Simulation summary

| compound | symmetry | case | theory | remark | result |
|---|---|---|---|---|---|
| B2 MnRh | - | - | PET-OMat-S (machine-learned potential) | - | E_f -0.22 eV atom⁻¹ |
| TiMoN₂ | P3̄m1 | at the lattice parameters of ZrMoN₂ | rev-vdW-DF2 | doubtful | D(E) averaged from about 0.2 eV below to about 0.2 eV above E_F 0.332 states/eV per atom |